Simulation summary

Q: What does r²SCAN give for zinc at the lithium position (Zn_Li) (site 1 of 2) in hexagonal LiO [No. 194] (1 in 36)?
A: The total magnetic moment per cell is 1 μ_B and the highest spin magnetic moment among all atomic sites is 0.081 μ_B.

Q: What does r²SCAN give for monoclinic Sr2PdAg [No. 11]?
A: The ΔEf is -0.47 eV per atom.

Task: estimate the HSE06 result for germanium at the gallium position (Ge_Ga) (12-fold site) in hexagonal YCu4Ga6 [No. 187] (1 in 18).
Answer: mean density of states in a window of roughly ±0.4 eV centred on EF 0.278 states/eV per atom

Task: estimate the r²SCAN result for neutral lithium in an interstitial position (Li_i) in orthorhombic RbNa2H3 [No. 71] (30-atom cell).
Answer: calculated largest energy gap near the Fermi level 3.458 eV and calculated HOMO-LUMO energy gap ΔEHL 0.000 eV